First-principles data

| Formula | System | Functional | Remark | Result |
|---|---|---|---|---|
| elemental silicon (Si) | monovacancy adjacent to a substitutional tellurium dopant, charge +1, spin 1/2, about Cs symmetry, nucleus: Si with 3 Si at 2.34 Å, with the most spin | r2SCAN on HSE06 geometries | - | net spin within the atom's Voronoi cell 0.519 electrons |
| O interstitial in amorphous In-Ga-O (In:Ga = 1:5) | defect with q = -1, O coordination: 2 × Ga (1.99, 2.00 Å) + 1 × In (2.11 Å) | DFT-r2SCAN | a learned potential made the glass | net Bader charge of that oxygen atom -1.01 e |
| InGaZnO4 quenched into the amorphous state at 270 K ps⁻¹ | In atom (bonded to 5 O; to 6 O without the defect; 3.95 Å from the defect) at an O vacancy (charge 0; the missing O was bonded to 2 In and 1 Ga; nearest metals Ga at 1.1 Å, In at 2.0 Å, In at 3.0 Å, Zn at 3.2 Å and In at 3.6 Å) | DFT-r2SCAN | such values missed their lab check, which had only other elements; a learned potential made the glass; includes a lasting rearrangement of the glass | ¹¹⁵In C_Q -332 MHz; η (EFG) 0.28 |
| gas-phase ion-pair formation e⁻ + AlMe(OSiH3) → AlMe⁺ + SiH3O⁻ + e⁻ | - | PBE0-D3(BJ)//ωB97X-D3(BJ) | not checked against measurements | 0 K thermochemical limit for the reaction 8.82 eV |
| process SnF(NH2)(g) + e⁻ → Sn(NH2)(g) + F⁺(g) + 2e⁻ | - | CCSD(T)//ωB97X-D3(BJ) | not checked against measurements | 0 K thermochemical limit for the reaction 22.58 eV |
| bare Rh(111) | F atom (bonded to 2 Rh of the surface) of reacted ClF3 (split into Cl (on Rh) and 3 × F (on Rh)), coverage 1.01 per nm² | RPBE ΔSCF on r2SCAN+rVV10 geometries | its lab check passed, but had no case like this; other products may be lower | F 1s core-level binding energy relative to E_F (calibrated against one experimental peak) 682.51 eV |
| SiCl adsorbed on the Si-terminated (112) surface of tetragonal MoSi2 precovered with Si at 4.8 nm⁻² | supercell area of 1.24 nm² | rev-vdW-DF2 | this method missed its lab check on clean surfaces; the surface itself rearranges | ΔΔE_ads vs. clean surface (positive = weaker binding) -0.45 eV |
| β-Si3N4(0001) with 6.0 OH/nm² and 6.0 NH/nm² | reaction O-[C4H12NSi]* + MoO2Cl2 → O-MoOCl2(O[C4H12NSi])* at a full inhibitor layer of bis(dimethylamino)dimethylsilane (bound by SiMe2(NMe2)2 + H* → SiC4H12N* + C2H7N; 2.0 per nm²), surface cell area 1.50 nm² | r2SCAN+rVV10 | not checked against measurements; from a constrained structure, not a true saddle; the slab has a lower form | energy of the transition state with respect to the separated reactants 1.78 eV; barrier height measured from the adsorbed state 2.44 eV |
| gaseous Mg(OH)2 | name: dihydroxomagnesium | binary-encounter-Bethe (BEB) theory on Hartree-Fock orbitals with an ωB97M-V threshold | not checked against measurements | maximum of the total ionization cross section σ_ion(E) for electron collisions 6.45 Å²; electron impact energy at maximum σ_ion 82 eV |
| clean AlN(0001) with N adatoms | reaction 2 N (adatoms) → N2(g) (desorption of a group V dimer) at two adatoms in neighbouring hollows (bare N and bare N), not counting the cost of moving one adatom there from the 2×2 pattern, 1.00 nm² cell | HSE06-D3(BJ)//r2SCAN+rVV10 | not checked against measurements | reaction energy to the separated products 3.68 eV |
| N-substituted TaSi2(10-12) (Si-terminated, one Si → N, site depth 4.2 Å) | N shifts off the site during geometry optimization | BEEF-vdW on rescaled rev-vdW-DF2 geometries | the same calculation in rev-vdW-DF2 missed its lab check on pure metals | substitutional incorporation energy (N source: gaseous NH3 minus 3/2 H2, Si sink: crystalline Si) 3.21 eV |
| aqueous oxidation of the Ge-Ge bond of GeH(SiH3)2-GeH3 (a cluster model of SiGe) by HO2⁻ | 1 M etchant plus 3 more explicit water molecules, one-step oxidation channel, not the lowest channel identified | PBE0-D3(BJ)/SMD//B3LYP-D4 | this method missed its lab check; ωB97M-V's barriers for Ge and SiGe are far above those from measured etch rates | Gibbs free energy barrier at 25 °C (largest rise from the reactants or any preceding minimum) 105.5 kJ mol⁻¹ |
| 2,2,6,6-tetramethyl-3,5-heptanedione (enol) adsorbed on amorphous SiO2 with 2.1 OSiMe3 and 2.1 OH per nm² | 0.69 intact molecules per nm² | ωB97M-V//r2SCAN+rVV10 | not checked against measurements; distant slab atoms move, so it may depend on the cell's size; one small patch, and a learned potential made the glass; the surface is metastable, as it has a lower form; at best metastable, as a reacted form is lower in r2SCAN+rVV10 | electronic adsorption energy ΔE_ads, exothermic negative -1.01 eV |
| the reaction SiF2N(CH3)2* → N(CH3)2* + SiF2* on Ru/Si-terminated CsCl-type RuSi(110) | - | harmonic transition-state theory on rev-vdW-DF2 | this method missed its lab check on barriers | log10 k_fwd (s⁻¹) at 200 °C 2.6; log10 k_fwd (s⁻¹) at 300 °C 4.6; log10 k_fwd (s⁻¹) at 400 °C 6.0; log10 of the reverse rate constant in s⁻¹ at 300 °C, per site at unit coverages 11.0 |
| one V atom on free-standing monolayer 1T-PtSe2 with two Se vacancies, one in each face and as close as they can be | - | RPBE on r2SCAN+rVV10 geometries | the same calculation in r2SCAN+rVV10 missed its lab check; may not be converged | ΔE_TS for atom permeation, referenced to the gas-phase atom -4.04 eV; E_TS for penetration vs. adatom on the pristine sheet -1.57 eV |
| vacancy-compensated Sb-doped Pca2₁ ZrO2, Sb on 12.5% of cation sites and vacancies on 3.12% of O sites | fully relaxed, one Zr28Sb4O62 special quasirandom structure (SQS), single-domain, x_1 along the long axis and x_3 along P, with P referenced to fluorite | DFT-r2SCAN | not checked against measurements; uncertain, as one strain is very soft; functionals disagree widely | d33 -240.9 pm/V |